DFT results

SiBr4 adsorbed on Si-terminated C54-TiSi2(111) | RPBE//rev-vdW-DF2 (remark: the same calculation in rev-vdW-DF2 missed its lab check) | adsorption energy (negative values indicate binding) 0.26 eV | E<sub>form</sub> (ref. HBr(g), SiH<sub>4</sub>(g), H<sub>2</sub>(g)) -2.38 eV
Mo at the coincidence interface of Ru(0001) with Si-terminated 3C-SiC(111), one solute atom per 0.76 nm², matched at 4:3 surface cells, rotated by 30°, SiC strained by 1.4% and 1.4% | r2SCAN (remark: not checked against measurements; an idealized interface, with no sites tried inside the SiC) | solute segregation energy to the free Ru fracture surface relative to a substitutional site in bulk Ru (negative if bound) -0.34 eV
amorphous Al<sub>2</sub>O<sub>3</sub> with a surface OH density of 7.2 nm⁻², B atom (in B2H6; bonded to 4 H) of reacted B2H6 (rearranged), areal coverage of 0.90 per square nanometer | PBEsol ΔSCF on r2SCAN+rVV10 geometries (remark: its lab check passed, but had no case like this; one small patch, and a learned potential made the glass; the surface is metastable, as it has a lower form; other products may be lower) | B 1s core-electron binding energy (CEBE) from the adsorbate-free substrate's vacuum level on a scale anchored to one measured line 193.79 eV
TiO<sub>2</sub> (anatase, (101) surface, no adsorbates), ordered monolayer of the thiol C12H23F3S (R-SH → RS* + H*, R = 12,12,12-trifluorododecyl, H* on a surface anion) | r2SCAN+rVV10 on rev-vdW-DF2 geometries (remark: this kind of calculation missed its lab check; at one density or more, protons moved, so the layer isn't quite the equation's product) | packing density with the lowest energy per molecule among 2.58, 3.45 and 3.88 2.58 molecules/nm²
hexagonal hafnium (Hf) (P6<sub>3</sub>/mmc, #194), nitrogen interstitial migration, at the top of the highest barrier on the 3D diffusion pathway, 3 Hf neighboring N | r2SCAN (remark: rough, from a coarse k-mesh) | Ω<sub>rel</sub> 10.4 Å^3
adsorbate-free Ru (0001) facet, C atom (in C14H16Ru; bonded to 3 C and Ru; one of 2 alike) of reacted Ru(EtCp)2 (split into C14H16Ru (on Ru) and 2 × H (on Ru)), areal coverage of 0.99 per square nanometer | RPBE ΔSCF on r2SCAN+rVV10 geometries (remark: not checked against measurements; other products may be lower; the hole is probably overscreened in this small cell) | core-level C 1s binding-energy shift (relative to C bonded to 3 C and Ru in gaseous Ru(EtCp)2, after adding the adsorbate-free surface's work function) 0.04 eV
gas-phase reaction RuCp(allyl)(CO) → RuCp(CO) + allyl | CCSD(T)//PBE0-D3(BJ) (remark: not checked against measurements; the program warned about an electronic state) | bond dissociation enthalpy at 298 K 379.8 kJ mol⁻¹
MoSi2 (I4/mmm), In on Si's site at the stacking fault on (110), with a shift of 1/4[1-11] | PBEsol on r2SCAN geometries (remark: not checked against measurements) | segregation energy at the site closest to the fault plane (negative = bound) -0.009 eV | ΔE<sub>seg</sub> (most favorable site near the fault, negative = segregation favored) -0.046 eV
lanthanum-doped wurtzite GaN (25% of cation sites), stress-free, single Ga<sub>36</sub>La<sub>12</sub>N<sub>48</sub> special quasirandom structure, lowest-barrier path found without constraints for polarization reversal in 48 formula units | PBEsol (remark: not checked against measurements) | polarisation switching barrier 52.4 meV per formula unit
CsCl-type nickel monoaluminide, zinc substituting for nickel (Zn<sub>Ni</sub>) | PBEsol (remark: not checked against measurements) | formation energy relative to the unstrained crystal at -1.5% hydrostatic volume strain 77 meV | formation energy relative to the unstrained crystal at +1.5% hydrostatic volume strain -76 meV | change in defect formation energy at -2% biaxial strain in the (001) plane 67 meV | change in defect formation energy at +2% biaxial strain in the (001) plane -76 meV | ΔE<sub>f</sub> at -1% strain under uniaxial stress along [100] 9 meV | ΔE<sub>f</sub> at +1% strain under uniaxial stress along [100] -12 meV
R3m InGaZnO<sub>4</sub> with Ge substituted for 6.25% of the In atoms (7.7×10²⁰ cm⁻³), crystalline, Ga and Zn in distinct layers, ordered neutral dopants, lattice constants fixed at pristine r2SCAN values, SOC neglected | r2SCAN (remark: the same calculation in HSE06 missed its lab check) | calculated dopant-induced band-gap change ΔE<sub>g</sub> between host-derived band edges -0.105 eV
Cu (Fm-3m), In migration by the vacancy mechanism, path: the lowest for long-range travel, on Cu's site, paired with a vacancy of Cu | PBEsol (remark: this method missed its lab check) | activation energy for migration under hydrostatic strain, volume change -1.5% 0.893 eV | activation energy for migration under hydrostatic strain, volume change +1.5% 0.838 eV | activation energy for migration in the most favorable orientation, (111) biaxial strain of -2% 0.919 eV | activation energy for migration in the most favorable orientation, (111) biaxial strain of +2% 0.840 eV | migration energy at -1% strain under uniaxial stress along [100], most favorable orientation 0.837 eV | migration energy at +1% strain under uniaxial stress along [100], most favorable orientation 0.823 eV
gas-phase reaction IrCp(cod) + NH3 → Ir(NH2)(cod) + CpH, cod: 1,5-cyclooctadiene | CCSD(T)//ωB97M-V (remark: not checked against measurements; the saddle lies below the separated products; the barrier from the reactants' complex may be much higher) | enthalpy of activation at 298 K (one step, relative to separated reactants) 140.9 kJ mol⁻¹
amorphous InGaZnO4, Zn atom (bonded to 4 O; 3.52 Å from the defect) at an O vacancy (charge +2; the missing O was bonded to 2 In and 2 Zn; nearest metals Zn at 2.2 Å, In at 2.4 Å, In at 2.4 Å, Ga at 3.0 Å and Zn at 3.5 Å) | HSE06 on r2SCAN geometries (remark: such values missed their lab check; a learned potential made the glass; includes a lasting rearrangement of the glass) | ⁶⁷Zn quadrupolar coupling constant C_Q 15.1 MHz
a-InGaO (In:Ga = 1:1), O atom (bonded to 1 In and 2 Ga at 1.86 to 2.20 Å), no defects, quench #4 | r2SCAN (remark: such values missed their lab check; a learned potential made the glass) | ¹⁷O C_Q 5.78 MHz | asymmetry parameter of the nuclear quadrupole interaction 0.49
bare (110) face of molybdenum, reaction CH3S* → CH3* + S* at a full inhibitor layer of methanethiol (bound by MeSH → CH3S* + ½ H2; 7.8 per nm²), 1.54 nm² surface unit cell | transition-state theory on optB88-vdW//r2SCAN+rVV10 (remark: r2SCAN+rVV10 missed its lab check on layers' densities and losses) | forward activation energy from the Arrhenius equation at 250 °C 0.63 eV | base-10 logarithm of the forward rate constant in s⁻¹ at 250 °C 7.0 | log10 of forward reaction events per site per second at 250 °C, disregarding the reverse reaction 7.0